{"compound": "Ba2Cu3AgAs4", "space_group": "P-4m2", "method": "r2SCAN", "calculated E_gap [eV]": 0.00}
{"compound": "RbZnBP2O8", "space_group": "P-1", "method": "r²SCAN shifted to the HSE06 gap", "refractive index at 4° from [001] at a wavelength of 589 nm": 1.56, "principal refractive index at 589 nm (17° from a)": 1.56, "index of refraction at 589 nm for light polarized almost perpendicular to the ac-plane": 1.57}
{"compound": "BaIn2Se2S2", "space_group": "No. 66", "method": "r²SCAN+rVV10", "elastic stiffness C44 [GPa]": 16.5, "elastic stiffness C55 [GPa]": 15.3, "elastic stiffness C66 [GPa]": 18.5}
{"compound": "TaRu3Ge2", "space_group": "P4/mmm", "method": "r2SCAN", "dNN(Ru–Ge) [angstrom]": 2.59, "dNN(Ta–Ru) [angstrom]": 2.75}